Calculated properties

SrTiN₂ (100) (P4/nmm), t_film = 17.3 Å / r2SCAN / IP: 3.56 eV